Simulation summary

Within rev-vdW-DF2//r²SCAN+rVV10, the reaction C4H9S* + H2 → BuSH + H* at a full inhibitor layer of butanethiol (bound by BuSH + OH* → C4H9S* + H2O; 3.1 per nm²) on amorphous Ta2O5 with 4.7 OH per 100 Å² of surface (A = 1.27 nm² per cell) (remark: r2SCAN+rVV10 missed its lab check on layers' densities and losses; one patch of a glass that a learned potential made; the slab has a lower form) is found to have an activation barrier relative to the adsorbed state of 1.22 eV, a saddle-point energy relative to the isolated reactants of 1.18 eV, an E(adsorbed products) − E(separated reactants) of 0.79 eV, a ΔE, separated reactants → separated products of 1.51 eV and a byproduct desorption energy, E_des of 0.72 eV.
The reaction C2H4(g) → C2H4* (addition to dangling bonds; one C atom bonds to each site) at the two atoms of one dimer (bare Ge and bare Ge) on otherwise Cl-covered Si(001)-2×1 (2.36 nm² cell) was studied in ωB97M-V//r²SCAN+rVV10 with a CCSD(T) cluster correction (remark: r2SCAN+rVV10 missed its lab check on barriers), where its E_a from the adsorbed state equals 0.40 eV, its energy of the transition state above the separated reactants equals -0.57 eV and its backward reaction barrier equals 1.18 eV.
Within optB88-vdW//r²SCAN+rVV10, the reaction O-[C4H12NSi]* + Hf(NEtMe)4 → O-Hf(NEtMe)3* + [C4H12NSi]NEtMe (Hf(NEtMe)4 = tetrakis(ethylmethylamido)hafnium) at a full inhibitor layer of bis(dimethylamino)dimethylsilane (bound by SiMe2(NMe2)2 + H* → SiC4H12N* + C2H7N; 1.7 per nm²), less one molecule per cell, on amorphous HfO2 with 6.7 OH per 100 Å² of surface (A = 1.19 nm² per cell) (remark: not checked against measurements; crowded by its periodic images; from a constrained structure, not a true saddle; one patch of a glass that a learned potential made) is found to have an activation barrier relative to the adsorbed state of 1.47 eV.
Within ωB97M-V//r²SCAN+rVV10 with a CCSD(T) cluster correction, the etch step (*Si)3SiH + HF(g) + H2O(g) → (*Si)2SiHF + *SiH + H2O(g) (HF breaking the Si-Si back bond, with H2O as the proton's relay) on Si(111), with one H on each top Si atom (1.15 nm² cell) (remark: r2SCAN+rVV10 missed its lab check on barriers) is found to have an E_a from the adsorbed state of 2.50 eV, a ΔE_TS (relative to the separated reactants) of 1.93 eV and a reverse activation barrier relative to the adsorbed products of 2.32 eV.